Calculated properties

1. SrPdSn3 (I4mm, No. 107), (001) face, outermost layer half a plane of Sr, subsurface Sn: r²SCAN work function Φ 3.20 eV
2. SrLaBi2S6 (P2_1/c, No. 14), (001) face, outermost layer Bi (out of BiS), subsurface S, S (out of BiS) and Sr: r2SCAN+rVV10 work function Φ 4.22 eV
3. ScGeO (P4/nmm), (101) surface, ending in GeO over Sc: r²SCAN work function Φ 4.30 eV
4. Zr6O (P-31m, No. 162), (0001) face, outermost layer 3 Zr, subsurface 3 Zr: r²SCAN work function Φ 4.21 eV
5. HfTi3N4 (Pm-3m), (110) surface, ending in half a plane of Ti2N2 over HfTiN2: r²SCAN work function Φ 2.91 eV
6. Cu3O2(AsF6) (C2/m, No. 12), (100) face, outermost layer 2 F, subsurface F: r2SCAN+rVV10 work function Φ 5.99 eV
7. Cu7Ge (Fm-3m), (100) surface, ending in 4 Cu over Cu3Ge: r²SCAN work function Φ 4.53 eV
8. ZrNi2 (Fd-3m), (111) surface, ending in half a plane of Zr over 3 Ni: r²SCAN work function Φ 3.40 eV
9. tetragonal Ru2Sn3, (102) face, outermost layer Sn, subsurface Sn and 2 Ru: r²SCAN work function Φ 4.32 eV
10. MoRu3 (P-6m2, No. 187), (0001) face, outermost layer Ru, subsurface Mo: r²SCAN work function Φ 4.58 eV
11. MnGa3 (P4_2/mnm, No. 136), (100) face, outermost layer half a plane of Ga, subsurface Mn: r²SCAN work function Φ 4.17 eV
12. Ti6C3N2 (C2/m, No. 12), (131) face, outermost layer Ti6C3N2, subsurface Ti6C3N2: r²SCAN work function Φ 3.50 eV
13. LaPd2O4 (I4_1/a, No. 88), (101) face, outermost layer O, subsurface O and 3 Pd: r²SCAN work function Φ 5.81 eV
14. MgB7 (Imma, No. 74), (110) face, outermost layer half a plane of B, subsurface B: r²SCAN work function Φ 4.22 eV
15. WMnIr6 (P4/mmm, No. 123), (001) face, outermost layer WMnIr2, subsurface 4 Ir: r²SCAN work function Φ 5.01 eV
16. Mg3V2Al18 (Fd-3m, No. 227), (100) face, outermost layer 4 Al, subsurface Al: r²SCAN work function Φ 4.24 eV
17. Ho2Ni2In (Cmmm), (001) surface, ending in half a plane of Ho over Ni2In: r²SCAN work function Φ 3.12 eV
18. ScCo2RuC (P4/mmm), (100) surface, ending in CoRuC over ScCo: r²SCAN work function Φ 4.91 eV
19. Mg3Rh4Sb (R-3m), (0001) surface, ending in Rh over Sb: r²SCAN work function Φ 4.71 eV
20. A15 Nb3Pt (Pm-3n, No. 223), (100) face, outermost layer Nb, subsurface Nb2Pt: r²SCAN work function Φ 3.77 eV
21. Sr2Mg17 (P6_3/mmc, No. 194), (10-10) face, outermost layer 2 Mg, subsurface Sr2Mg2: r²SCAN work function Φ 3.05 eV
22. Ni3PtSi4 (Pm, No. 6), (001) face, outermost layer half a plane of Si, subsurface Si and Pt: r²SCAN work function Φ 4.73 eV
23. Mo5Al22 (Fdd2, No. 43), (110) face, outermost layer Mo (out of MoAl), subsurface 2 Al (out of 5 Al), 2 Al (out of MoAl3), Mo (out of MoAl3), 2 Al (out of 3 Al), half a plane of Al, half a plane of Mo, 2 Al, 2 Al (out of 3 Al) and MoAl3: r²SCAN work function Φ 4.24 eV
24. Cu3Au-type Mn3Ge, (100) face, outermost layer 2 Mn, subsurface Mn: r²SCAN work function Φ 4.34 eV
25. LaAu (Pnma), (100) surface, ending in Au over La: r²SCAN work function Φ 3.65 eV
26. Ti5NbO12 (C2/m, No. 12), (010) face, outermost layer 3 O, subsurface Ti5NbO6: r²SCAN work function Φ 4.86 eV
27. PrAu2In (Fm-3m, No. 225), (100) face, outermost layer 2 Au, subsurface PrIn: r²SCAN work function Φ 4.58 eV
28. HfTi2O (Cmmm), (110) surface, ending in half a plane of O over Ti: r²SCAN work function Φ 3.68 eV
29. MnPd7P2 (I4/mmm, No. 139), (103) face, outermost layer half a plane of Pd, subsurface Pd and Pd: r²SCAN work function Φ 4.50 eV
30. brezinaite (Cr3S4), (001) face, outermost layer Cr, subsurface S: r²SCAN work function Φ 3.75 eV
31. Pt2CuZn (I4/mmm, No. 139), (001) face, outermost layer CuZn, subsurface 2 Pt: r²SCAN work function Φ 4.06 eV
32. TaNbMn2 (P4/mmm), (100) surface, ending in 2 Mn over TaNb: r²SCAN work function Φ 3.83 eV